Calculated properties

We ran TASK on a regular Si-Si bond with added 2 F near the interface of SiO2 on Si0.5Ge0.5(001) strained to Si (1.6 Å into the Si0.5Ge0.5 from interface 1) (remark: one site in one model; one charge is only metastable; the same calculation in HSE06 missed its lab check) and found that its (+2/+1) charge transition level above the VBM of Si0.5Ge0.5 is -0.74 eV.